Computed values

With GGA-PBEsol, we obtain for tetragonal MgHgC4N4S4 [I-4, No. 82] a me* of 2.05 mₑ.